Computed values

When Sc on Hf's site in HfO2 (Pca21) (charge 0, spin 1/2, about C1 symmetry) is calculated with hybrid DFT (HSE06) (remark: a lower, rearranged state exists; the electron may be partly the host's own), the summed spin population Σρ(Hf) is -0.03 electrons, the summed spin population Σρ(O) is 1.04 electrons and the summed spin population Σρ(Sc) is -0.01 electrons.